[HSE12s] Pd7Ag6 [R-3m], (10-11) facet, 4.4 Å thick film: theoretical electronic band gap = 0.0 eV
[r2SCAN meta-GGA] TiPd4 [I4/m], (110) facet, 8.7 Å thick film: theoretical electronic band gap = 0.0 eV
[HSE06 hybrid DFT] BaLiCuAs2 [P4/nmm]: theoretical electronic band gap = 0.0 eV
[HSE06 hybrid DFT] L21 TiPd2In, (110) facet, 9.0 Å thick film: theoretical electronic band gap = 0.0 eV
[DFT (PBEsol)] LiTl [Pm-3m], (110) surface, 12.1 Å film: theoretical electronic band gap = 0.0 eV
[HSE06 hybrid DFT] BaSrPt2Ga2 [P-3m1], (11-20) surface, 4.4 Å film: theoretical electronic band gap = 0.0 eV
[HSE06 hybrid DFT] BaAlAs2O8 [P-3m1]: theoretical electronic band gap = 0.0 eV
[HSE06 hybrid DFT] Ga5As2Sb3 [Cm]: theoretical electronic band gap = 0.7 eV
[r²SCAN+D3(BJ)] Sc3Pd2Zn3 [P-62m], (10-10) facet, 17.9 Å thick film: theoretical electronic band gap = 0.0 eV
[r2SCAN meta-GGA] Ir5Rh4 [I4/mmm], (001) facet, 3.8 Å thick film: theoretical electronic band gap = 0.0 eV
[r2SCAN meta-GGA] SrMg2Pt [Cmcm], (001) facet, 12.2 Å thick film: theoretical electronic band gap = 0.0 eV
[PBEsol+DMFT] ErNiC2 [Amm2], (010) facet, 4.5 Å thick film (remark: 4f levels left out): theoretical electronic band gap = 0.0 eV
[DFT (PBEsol)] ordered Sn0.25Ge0.75S0.5Se0.5 [R3m], (11-20) facet, 5.9 Å thick film: theoretical electronic band gap = 0.5 eV
[r²SCAN+D4] Cd5HgO6 [C2/m]: theoretical electronic band gap = 0.0 eV
[PBEsol+DMFT] TiAuTl [F-43m]: theoretical electronic band gap = 0.3 eV
[HSE06 hybrid DFT] In4Al2P3Sb2As [R3]: theoretical electronic band gap = 0.5 eV